Calculated properties

Formula & Symmetry & Theory & V/N [Å^3/atom] \\
\hline
RbKGa$_3$ intermetallic & I4/mmm & r2SCAN & 28.5 \\
strontium calcium titanium oxide (Sr$_2$CaTi$_3$O$_9$) & Pm & r2SCAN & 11.7 \\
C$_4$H$_{10}$Cl$_3$N$_2$O$_2$U & P$\bar{1}$ & r²SCAN+rVV10 & 12.6 \\
lithium calcium neptunium bromide (Li$_2$CaNpBr$_8$) & P$\bar{1}$ & r²SCAN+rVV10 & 30.6 \\
FeRh4ZnAl2 & P4/mmm & r2SCAN & 13.2 \\
As$_3$Ge$_2$TeY$_6$ & C2/m & r²SCAN+rVV10 & 25.4 \\
Ruddlesden–Popper Br$_7$Cs$_3$Pb$_2$ & - & r²SCAN+rVV10 & 42.2 \\
La$_3$YSn$_2$ intermetallic & Ibam & r2SCAN & 33.5 \\